Calculated properties

reduced-density amorphous InGaZnO4 (ρ = 5.53 g cm⁻³), O atom (bonded to 1 Ga and 2 Zn; to 1 Ga and 3 Zn without the defect; 1.60 Å from the defect) at interstitial H (charge -1; as a hydroxyl; nearest metals Ga at 2.2 Å, Zn at 2.4 Å, In at 2.7 Å, Ga at 2.8 Å and Zn at 2.9 Å) / LAK on r2SCAN geometries (remark: such values missed their lab check; a learned potential made the glass; metals trap two of the electrons, and in HSE06 such forms are almost never as stable as charge +1; includes a lasting rearrangement of the glass) / ¹⁷O quadrupole coupling constant (C_Q) -2.74 MHz